First-principles data

MgAl3SiP5 [P21]
functional: r2SCAN meta-GGA
remark: without LO-TO splitting
highest optical phonon frequency at Γ: 498 cm^-1

PbMoO4 [P21/c]
functional: r2SCAN meta-GGA
mass density: 6.67 g/cc
crystal binding energy relative to isolated atoms: 5.24 eV atom⁻¹
measured: PbMoO4 (I41/a): density 6.95 g/cm³ (X-ray density)